First-principles data

[r2SCAN] cubic Ca₃InO in Pm-3m: density of states N(E) averaged over approximately EF ± 0.2 eV = 0.631 states/eV per atom, directionally averaged bare plasma frequency = 3.846 eV, directionally averaged resistivity–mean free path product = 15.64 10⁻¹⁶ Ω m²
[HSE06] TaPt6Al in P4/mmm: density of states N(E) averaged over approximately EF ± 0.2 eV = 0.122 states/eV per atom
[HSE06] hexagonal Y₂LaSi₆ in P6/mmm (remark: doubtful): density of states N(E) averaged over approximately EF ± 0.2 eV = 0.438 states/eV per atom
[r²SCAN+rVV10] tetragonal Sr₂Zn₃Al₅ in P-4m2 (remark: doubtful): density of states N(E) averaged over approximately EF ± 0.2 eV = 0.296 states/eV per atom
[HSEsol] tetragonal Ca₂IrCdC in P4/mmm: density of states N(E) averaged over approximately EF ± 0.2 eV = 0.315 states/eV per atom
[revTPSS] rhombohedral RhPdO₂ in R-3m, ε_[11-20] = -2%, uniaxial: density of states N(E) averaged over approximately EF ± 0.2 eV = 0.150 states/eV per atom
[PBEsol] rhombohedral Ti₃VCN₃ in R3m: density of states N(E) averaged over approximately EF ± 0.2 eV = 0.413 states/eV per atom, modulus of rigidity (Hill average) = 209.5 GPa, modulus of elasticity (Hill average) = 510.7 GPa, elastic stiffness c11 = 573.5 GPa, elastic stiffness c12 = 158.6 GPa, elastic stiffness c13 = 177.0 GPa
[LDA] cubic Ta₂WTi in Fm-3m: density of states N(E) averaged over approximately EF ± 0.2 eV = 1.371 states/eV per atom
[AM05] orthorhombic Mo₅Pt in Cmmm: density of states N(E) averaged over approximately EF ± 0.2 eV = 0.973 states/eV per atom
[PBEsol] orthorhombic La₅Al in Cmmm: density of states N(E) averaged over approximately EF ± 0.2 eV = 1.226 states/eV per atom, modulus of rigidity (Hill average) = 18.67 GPa, modulus of elasticity (Hill average) = 46.07 GPa, directionally averaged bare plasma frequency = 3.502 eV, directionally averaged resistivity–mean free path product = 15.62 10⁻¹⁶ Ω m², VRH Poisson's ratio = 0.234
[optB88-vdW] monoclinic Al₂B₂N₂SbAs in Cm, keeping the Ga₂B₂N₂SbAs lattice: density of states N(E) averaged over approximately EF ± 0.2 eV = 0.046 states/eV per atom
[HSE06] cubic Ni₇Ge in Fm-3m, ε_biax = +3.6% in the (001) plane: density of states N(E) averaged over approximately EF ± 0.2 eV = 0.261 states/eV per atom, spin polarization around the Fermi energy = -13.59 %, largest local magnetic moment (spin contribution) = 1.040 μ_B
[rVV10] cubic ZrIr₇ in Fm-3m: density of states N(E) averaged over approximately EF ± 0.2 eV = 0.802 states/eV per atom
[mBEEF] cubic Pd in Fm-3m, ε_biax = +1.6% in the (110) plane: density of states N(E) averaged over approximately EF ± 0.2 eV = 2.002 states/eV per atom, ⟨vF⟩ = 3.058 10⁵ m/s, directionally averaged bare plasma frequency = 7.439 eV, directionally averaged resistivity–mean free path product = 4.581 10⁻¹⁶ Ω m², strain energy Es = 3.834 meV/atom, mean in-plane stress σ∥ (positive = tensile) = 3.082 GPa [experiment: unstrained Pd (Fm-3m): plasma energy = 5.5 eV]
[r²SCAN+SOC] Z-phase TaCrN in P4/nmm, +0.5% biaxial strain in the (100) plane: density of states N(E) averaged over approximately EF ± 0.2 eV = 0.339 states/eV per atom, strain energy Es = 0.998 meV/atom, mean in-plane stress σ∥ (positive = tensile) = 2.863 GPa
[PBEsol] orthorhombic HfMoC in Fmmm: density of states N(E) averaged over approximately EF ± 0.2 eV = 0.527 states/eV per atom, modulus of rigidity (Hill average) = 103.6 GPa, modulus of elasticity (Hill average) = 272.9 GPa, directionally averaged bare plasma frequency = 4.400 eV, directionally averaged resistivity–mean free path product = 11.38 10⁻¹⁶ Ω m², VRH Poisson's ratio = 0.317
[HSE03] L12 ZrRh₃ in Pm-3m, under biaxial strain of +3.6% in the (111) plane, other dimensions fixed: density of states N(E) averaged over approximately EF ± 0.2 eV = 0.667 states/eV per atom, ⟨vF⟩ = 5.464 10⁵ m/s, strain energy Es = 61.21 meV/atom, mean in-plane stress σ∥ (positive = tensile) = 16.48 GPa
[r2SCAN] BaCuTe2 in I-4m2: density of states N(E) averaged over approximately EF ± 0.2 eV = 0.584 states/eV per atom, ⟨vF⟩ = 3.569 10⁵ m/s, modulus of rigidity (Hill average) = 20.14 GPa, modulus of elasticity (Hill average) = 52.54 GPa, elastic stiffness c11 = 82.23 GPa, elastic stiffness c12 = 25.20 GPa
[vdW-DF-C09] tetragonal MnFe₂ZnN in P4/mmm, ε_biax = -1% in the (110) plane: density of states N(E) averaged over approximately EF ± 0.2 eV = 1.171 states/eV per atom, spin polarization around the Fermi energy = -15.88 %, largest local magnetic moment (spin contribution) = 2.345 μ_B
[r²SCAN+D3(BJ)] tetragonal Nb₃Au₂ in I4/mmm: density of states N(E) averaged over approximately EF ± 0.2 eV = 0.642 states/eV per atom
[PBEsol] tetragonal SrIr₂As₂ in I4/mmm: density of states N(E) averaged over approximately EF ± 0.2 eV = 0.416 states/eV per atom, modulus of rigidity (Hill average) = 25.97 GPa, modulus of elasticity (Hill average) = 71.76 GPa, elastic stiffness c11 = 206.2 GPa, elastic stiffness c12 = 97.31 GPa, elastic stiffness c13 = 63.57 GPa
[HSE06] tetragonal LiO in P4₂/mmc, keeping the AgO lattice: density of states N(E) averaged over approximately EF ± 0.2 eV = 0.673 states/eV per atom, ⟨vF⟩ = 3.271 10⁵ m/s
[PBEsol] rhombohedral Lu₂N in R-3m, keeping the Sc₂N lattice: density of states N(E) averaged over approximately EF ± 0.2 eV = 0.567 states/eV per atom, ⟨vF⟩ = 4.035 10⁵ m/s, directionally averaged bare plasma frequency = 4.431 eV, Drude plasma frequency for light polarized in the basal plane = 4.951 eV, intraband plasma energy for polarisation parallel to the c axis = 3.144 eV, directionally averaged resistivity–mean free path product = 12.21 10⁻¹⁶ Ω m²
[PBEsol+SOC] rhombohedral TiNbC₂ in R3m: density of states N(E) averaged over approximately EF ± 0.2 eV = 0.477 states/eV per atom, ⟨vF⟩ = 3.218 10⁵ m/s
[r2SCAN] cubic perovskite CaNbO₃: density of states N(E) averaged over approximately EF ± 0.2 eV = 0.239 states/eV per atom, modulus of rigidity (Hill average) = 70.05 GPa, modulus of elasticity (Hill average) = 187.5 GPa, elastic stiffness c11 = 386.1 GPa, elastic stiffness c12 = 97.30 GPa, elastic stiffness c44 = 41.16 GPa
[HSE06] orthorhombic SrAgIn in Imm2, ε_biax = -0.75% in the (001) plane: density of states N(E) averaged over approximately EF ± 0.2 eV = 0.450 states/eV per atom, strain energy Es = 0.754 meV/atom, mean in-plane stress σ∥ (positive = tensile) = -0.498 GPa
[r²SCAN+SOC] rhombohedral Sc₄Ir₂Cu in R-3m: density of states N(E) averaged over approximately EF ± 0.2 eV = 0.603 states/eV per atom
[HISS] orthorhombic BaLaSi₂ in Cmcm: density of states N(E) averaged over approximately EF ± 0.2 eV = 0.524 states/eV per atom
[PBEsol] hexagonal WV₄C₅ in P-6m2: density of states N(E) averaged over approximately EF ± 0.2 eV = 0.920 states/eV per atom, modulus of rigidity (Hill average) = 159.4 GPa, modulus of elasticity (Hill average) = 410.4 GPa, elastic stiffness c11 = 538.4 GPa, elastic stiffness c12 = 190.8 GPa, elastic stiffness c13 = 174.8 GPa
[r2SCAN] ZrMo2SiC4 in P3m1: density of states N(E) averaged over approximately EF ± 0.2 eV = 0.321 states/eV per atom
[PBEsol] orthorhombic IrNiSi₂ in Pmc2₁: density of states N(E) averaged over approximately EF ± 0.2 eV = 0.340 states/eV per atom, modulus of rigidity (Hill average) = 78.51 GPa, modulus of elasticity (Hill average) = 208.8 GPa, VRH Poisson's ratio = 0.330, longitudinal sound velocity vl (polycrystalline) = 5.611 km/s, transverse wave speed cT in a polycrystalline solid = 2.828 km/s
[MS-B86bl] GeSi3 in R-3, +1% biaxial strain in the (0001) plane: density of states N(E) averaged over approximately EF ± 0.2 eV = 0.082 states/eV per atom, strain energy Es = 2.129 meV/atom, mean in-plane stress σ∥ (positive = tensile) = 1.826 GPa